First-principles data

## Cu on an Al site at the Σ5 (310)[001] symmetric tilt grain boundary of θ-phase CuAl2, substituting on the most open Al site, one antisite atom per 0.91 nm²
r²SCAN results
remark: not checked against measurements
energy of the segregated solute minus that of the solute on a substitutional site in bulk CuAl2: -0.32 eV